| compound | symmetry | theory | remark | adsorption energy of O less that of CO by RPBE [eV] |
|---|---|---|---|---|
| rhombohedral Li2Pt2In | R-3m, No. 166 | RPBE | +1.18 eV on another face | 1.79 |
| BaPdPtIn2 | P4/nmm | RPBE | +0.63 eV on another face | 0.94 |